[r2SCAN+rVV10] N3S3F3 [R-3]: quadrupole coupling size (S) = 41.4 MHz, highest NQR line (S) = 21.4 MHz, field gradient Vzz (F) = 23.1 ×10²¹ V/m², field gradient's asymmetry (F) = 0.03